Simulation summary

When Ni5SnAs2 [Immm] is calculated with PBEsol+DMFT, the largest lasting moment of a d shell in the paramagnet is 0.074 μB, the largest instantaneous moment of a d shell is 0.989 μB and the mass enhancement of the quasiparticles is 1.326.

We ran PBEsol+DMFT on the (100) surface of FePt2Ni8 [C2/m] (6.2 Å film) and found that its largest lasting moment of a d shell in the paramagnet is 2.612 μB and its largest instantaneous moment of a d shell is 2.815 μB.

We ran PBEsol+DMFT on monoclinic Ti2SnPtSe8 [C2/m, No. 12] and found that its largest lasting moment of a d shell in the paramagnet is 0.042 μB and its largest instantaneous moment of a d shell is 1.456 μB.

We ran PBEsol+DMFT on Sb substituting for P in BaFe2P2O8 [R-3] (1 in 8) and found that its largest lasting moment of a d shell in the paramagnet is 3.855 μB and its largest instantaneous moment of a d shell is 3.875 μB.